Simulation summary

| formula | symmetry | case | theory | remark | result |
|---|---|---|---|---|---|
| (110) tetragonal chromium mononitride surface | I4/m | 15.9-Å-thick slab | HSE06 hybrid DFT | doubtful: it includes the strain energy of another functional's geometry | surface energy 1.34 J/m2 |
| (100) tetragonal BIrNSr surface | P4/nmm | 13.1-Å-thick slab | HSE12 | - | computed band gap 0.00 eV |